With r²SCAN+U, we obtain for γ-tungsten oxide (O49W18) a largest site-resolved magnetic moment of 0.51 Bohr magnetons, a saturation magnetisation μ_0M_s of 0.00 T, an absolute DOS spin polarization at EF of 0.00 % and an energy of the lowest non-ferromagnetic order relative to the ferromagnetic state of -9 meV per magnetic atom.